First-principles data

## Zr3RhAl3Si2 in P-62m
DFT (r2SCAN) results
ħω_p (intraband, unscreened): 2.64 eV
lowest principal unscreened plasma frequency: 1.85 eV
energy of the lowest plasmon mode: 17.63 eV
solar absorptance α_s (opaque): 46 %
daylight transmission at 10 nm thickness: 23 %
width of the hyperbolic region: 0.00 eV

## Ca2ScPd9 in P4/mmm
DFT (r2SCAN) results
orbital-resolved DOS at E_F for Ca 3d (eV⁻¹ per Ca atom): 0.20
orbital-resolved DOS at E_F for Sc 3d (eV⁻¹ per Sc atom): 0.43
orbital-resolved DOS at E_F for Pd 4d (eV⁻¹ per Pd atom): 0.64

## Ti2(SO4)3 (titanium sesquisulfate) in P-1
r2SCAN+U results
electron DOS effective mass: 8.0 m₀
effective density of states at the conduction band edge at 300 K: 5.7e+20 cm⁻³
energy of the next same-spin conduction band above the lowest conduction band: 0.00 eV
energy separation to the opposite-spin conduction band minimum: 0.66 eV
m_h*: 11 m₀
DOS effective mass m*_DOS (holes): 6.8 m₀

## Zr3NiN in Cmcm
DFT (r2SCAN) results
minimum Zr–N interatomic distance: 2.27 Å
minimum Zr–Ni interatomic distance: 2.65 Å